Calculated properties

We ran HSE06 on oxygen interstitial close to the amorphous Al2O3/amorphous InGaZnO4 interface (5.3 Å into the amorphous InGaZnO4 from interface 2, bonded to 1 Ga + 1 O + 1 Zn at charge +2, bonded to 1 Ga + 2 In at charge -2) (remark: one site in one model; shallow levels aren't counted; the defect moves or rebonds away from this site; its depth differs with its charge) and found that its most stable defect charge state with the Fermi energy at the amorphous InGaZnO4 valence-band edge is 2 e and its equilibrium defect charge in the n-type limit, E_F = E_C of amorphous InGaZnO4 is -2 e.
When the gas-phase dissociation AsH2(SMe) → AsH2 + SMe is calculated with CCSD(T)//ωB97X-D3(BJ) (remark: not checked against measurements), the bond dissociation energy D_0 is 2.41 eV.
We ran HSE06 on r2SCAN geometries on an O atom (bonded to 2 In and 1 Ga; to 2 In, 1 Ga and 1 Zn without the defect; 3.62 Å from the defect) at interstitial H (charge -1; as a hydroxyl; nearest metals Zn at 2.5 Å, Ga at 2.8 Å, In at 2.9 Å, Zn at 3.0 Å and Ga at 3.1 Å) in amorphous InGaZnO4 (cooled at 270 K/ps) (remark: such values missed their lab check; a learned potential made the glass; metals trap two of the electrons, and in HSE06 such forms are almost never as stable as charge +1; includes a lasting rearrangement of the glass) and found that its nuclear quadrupole coupling constant C_Q of ¹⁷O is -2.13 MHz.
We ran HSE06 on r2SCAN+rVV10 geometries on Ga/Ta co-substituted Pca2₁ HfO2 (Ga on 12.5% of cation sites, Ta on 12.5% of cation sites) (zero stress, single Hf24Ga4Ta4O64 SQS cell, homogeneous polarization switching with polar and spacer layers interchanged) (remark: not checked against measurements; may be too low, as this method's own top may lie elsewhere) and found that its activation barrier for ferroelectric switching is 1.2 meV per formula unit.